Simulation summary

alpha-quartz GeO2, Al incorporated on the Ge sublattice (AlGe), charge 0, spin 1/2, about C1 symmetry, nucleus: Ge with 4 O at 1.72 to 1.82 Å, 1.82 Å from the atom with the most spin by r²SCAN on HSE06 geometries (remark: HSE06, which gave the structure, may spread the hole too far; the isotropic part lacks core polarization) -> ⁷³Ge Fermi contact hyperfine interaction 13.7 MHz, ⁷³Ge dipolar hyperfine constant T (A∥ = a_iso + 2T) 0.36 MHz
diamond-cubic Ge in Fd-3m, Au on Ge's site, at the measured lattice, charge 0, spin 1/2, about Cs symmetry, nucleus: Ge with 4 Ge at 2.44 to 2.45 Å, 4.0 Å from the atom with the most spin, mean of 2 alike by HSE06 (remark: sensitive to the k-mesh; the isotropic part lacks core polarization) -> ⁷³Ge Fermi contact hyperfine interaction -4.61 MHz, ⁷³Ge dipolar hyperfine constant T (A∥ = a_iso + 2T) -1.06 MHz
zincblende SiGe, Cd incorporated on the Si sublattice (CdSi), an ordered alloy, charge -1, spin 1/2, about Cs symmetry, nucleus: Ge with 4 Si at 2.40 to 2.41 Å, 3.79 Å from the atom with the most spin, mean of 2 alike by HSE06 (remark: sensitive to the k-mesh; the isotropic part lacks core polarization) -> ⁷³Ge Fermi contact hyperfine interaction -7.40 MHz, ⁷³Ge dipolar hyperfine constant T (A∥ = a_iso + 2T) -2.21 MHz
sapphire (Al2O3), complex formed by C incorporated on the Al sublattice and Ge incorporated on the Al sublattice (CAl–GeAl), charge -1, spin 1/2, about C3 symmetry, nucleus: Ge with 3 O at 1.89 Å and 1 C at 1.91 Å, part of the defect and with the most spin by DD-PBE0 on HSE06 geometries (remark: this charge is never the stable one; the isotropic part lacks core polarization) -> ⁷³Ge Fermi contact hyperfine interaction -896 MHz, ⁷³Ge dipolar hyperfine constant T (A∥ = a_iso + 2T) -21.1 MHz